Calculated properties

compound, system, method, remark, lower bound on the transition state's imaginary frequency [cm-1]
amorphous SiO₂ slab with an areal density of 4.1 OH per nm², "etch step (*O)3SiF + HF(g) + HF(g) → (*O)2SiF2 + *OH + HF(g) (HF breaking the Si-O back bond, with a second HF as the proton's relay), bonded neighbors of one Si in the initial state: F (1.59 Å), O (1.60 Å), O (1.62 Å), O (1.63 Å), lateral cell area 1.45 nm²", r2SCAN+rVV10, "one patch of a glass that a learned potential made; one site of one small amorphous model; the reference surface relaxed to a lower form; the surface is metastable, as it has a lower form", 695
hydrogen-terminated Si(111) surface with one H atom bonded to each topmost Si, "reaction Si-H* + ZrCl4 → Si-ZrCl3* + HCl (ligand exchange on a hydrogen-ended surface), cell area 1.15 nm²", r2SCAN+rVV10, so low a frequency is only rough, 148